DFT results

1. CuAu-ordered InGaSb2: r2SCAN light transmittance τ_v of a layer of thickness 200 nm under daylight illumination 0.00 %, negative of the ratio of the real to the imaginary part of the permittivity at 555 nm 0.00, reflectivity R(λ = 555 nm) 41 %, difference in reflectivity between polarization directions at a wavelength of 555 nm 0 points
2. VCrAs2 [Pmc21]: r2SCAN light transmittance τ_v of a layer of thickness 200 nm under daylight illumination 0.00 %, negative of the ratio of the real to the imaginary part of the permittivity at 555 nm 0.00, reflectivity R(λ = 555 nm) 43 %, difference in reflectivity between polarization directions at a wavelength of 555 nm 4 points
3. Nb4SiTe4 [Pbam]: r2SCAN+rVV10 light transmittance τ_v of a layer of thickness 200 nm under daylight illumination 0.00 %, negative of the ratio of the real to the imaginary part of the permittivity at 555 nm 0.00, reflectivity R(λ = 555 nm) 41 %, difference in reflectivity between polarization directions at a wavelength of 555 nm 5 points
4. Cu2SnTe3 [Imm2]: r2SCAN light transmittance τ_v of a layer of thickness 200 nm under daylight illumination 0.00 %, negative of the ratio of the real to the imaginary part of the permittivity at 555 nm 0.00, reflectivity R(λ = 555 nm) 34 %, difference in reflectivity between polarization directions at a wavelength of 555 nm 9 points
5. Ca5GeSi2 [I4/mcm]: r2SCAN light transmittance τ_v of a layer of thickness 200 nm under daylight illumination 0.00 %, negative of the ratio of the real to the imaginary part of the permittivity at 555 nm 0.00, reflectivity R(λ = 555 nm) 48 %, difference in reflectivity between polarization directions at a wavelength of 555 nm 4 points